Calculated properties

Compound	Space group	System	Functional	Static dielectric constant
Al2 As1 P1	P3m1, no. 156	-1% biaxial strain in the (0001) plane	r2SCAN	10